First-principles data

Task: estimate the RPBE ΔSCF on r²SCAN+rVV10 geometries result for a surface Si atom (bonded to 3 Si and 4 Ti, and to O of the adsorbate; level with the adsorbate-free surface's top heavy atom) beside intact adsorbed EtCOOH on clean C54-TiSi2(001) slab (at a coverage of 0.64/nm²) (remark: its lab check passed, but had no case like this; the thin slab distorts; the surface is metastable, as it has a lower form; a bond of the surface opens).
Answer: Si 2p3/2 core-level binding energy relative to E_F (calibrated against one experimental peak) 99.86 eV and Si 2p3/2 relative binding energy (substrate line set to zero) 0.78 eV

Task: estimate the r²SCAN ΔSCF on r²SCAN+rVV10 geometries result for a surface Si atom (bonded to 3 Si, and to Cl of the adsorbate; 0.4 Å below the adsorbate-free surface's top heavy atom) beside reacted SiCl2 (split into ClSi (on Si) and Cl (on Si)) on clean Si(100)-p(2×2) surface with asymmetric dimers (at a coverage of 0.85/nm²) (remark: its lab check passed, but had no case like this; other products may be lower).
Answer: Si 2p3/2 core ionization energy (relative to the vacuum level of the surface with no adsorbate, calibrated using one experimental peak) 105.08 eV, Si 2p3/2 relative binding energy (substrate line set to zero) 0.84 eV, initial-state Si 2p3/2 chemical shift referenced to the substrate signal 0.64 eV and relaxation contribution to the Si 2p3/2 chemical shift with respect to the substrate peak 0.20 eV